* V5W3Pd4 in I4mm, I4mm configuration, 67% heteroatomic pairs: r2SCAN+SOC (remark: doubtful: it includes the strain energy of another functional's geometry) energy difference ΔE with respect to the I4mm arrangement having 50% dissimilar-atom pairs -43.60 meV atom⁻¹